Computed values

## CH3F adsorbed on bare Mo(110), coverage 0.89 per nm², intact
r²SCAN+rVV10 results
shortest F(adsorbate)-Mo(surface) bond length: 2.37 Å
largest change in C-F bond length on adsorption: 0.037 Å
largest change in C-H bond length on adsorption: -0.003 Å